DFT results

When the Nb_Hf–N_i center in monoclinic HfO2 (charge +1, spin 1/2, about C1 symmetry, nucleus: O with 4 Hf at 2.13 to 2.29 Å, 2.79 Å from the atom with the most spin) is calculated with DFT-HSE06 (remark: this charge is never the stable one), the PAW-sphere p spin population of the atom is 0.009 electrons. We ran DFT-HSE06 on the Hf_Al–Li_Al center in w-AlN (charge +1, spin 1, about Cs symmetry, nucleus: Li with 4 N at 1.93 to 2.14 Å, part of the defect, 2.14 Å from the atom with the most spin) and found that its PAW-sphere p spin population of the atom is 0.010 electrons.